Computed values

When Li4Ag2ZnGe (R3m) (+0.75% uniaxial strain along [0001]) is calculated with PBEsol, the DOS near E_F (about ±0.2 eV) is 0.260 states/eV per atom, the strain energy per atom is 0.210 meV per atom and the uniaxial tensile stress (negative in compression) is 0.760 GPa.